Computed values

Calculations on rhombohedral Bi6SnSe10 (No. 166) with r2SCAN+rVV10 yield a mean electron mass of 0.21 m_e.

Calculations on monoclinic SrNiRuO6 (No. 5) with r2SCAN+U yield a mean electron mass of 5.30 m_e.

Calculations on TlMgPuBr6 (P-31c) with r2SCAN+rVV10 yield a mean electron mass of 43.00 m_e.

Calculations on inverse spinel magnesium ferrite (No. 91) with r2SCAN+U yield a mean electron mass of 5.90 m_e.